At the HISS level, the monoclinic Fe$_{2}$Ir(100) surface [C2/m, no. 12] (16.7 Å thick) (remark: doubtful: it includes the strain energy of another functional's geometry) shows a surface energy of 2.50 J/m2.
At the r2SCAN level, the orthorhombic ZrNiSi$_{2}$(001) surface [Cmcm, no. 63] (9.6 Å thick) shows a surface energy of 1.58 J/m2.